| Formula | Case | Method | Remark | Result |
|---|---|---|---|---|
| one HF molecule on free-standing graphene with a divacancy whose 4 rim atoms are replaced by O | - | RPBE-D3(0) on r²SCAN+rVV10 geometries | r2SCAN+rVV10 missed its lab check on the few such cases measured; partly strain, at r2SCAN+rVV10's lattice constant | relative energy of the membrane-crossing TS (free gas + sheet = 0) 3.30 eV; penetration barrier relative to the physisorption minimum 3.58 eV |
| one Cl2 molecule on free-standing monolayer h-BN with a ten-atom hole (two fused rings) whose 8 rim atoms each carry one H | the relaxed defect's two sides differ, and one is called the upper | RPBE-D3(0) on r²SCAN+rVV10 geometries | r2SCAN+rVV10 missed its lab check on the few such cases measured; the molecule can also react with the sheet; partly strain, at r2SCAN+rVV10's lattice constant; only a gas that has settled in a well meets a barrier | relative energy of the membrane-crossing TS (free gas + sheet = 0) -0.071 eV |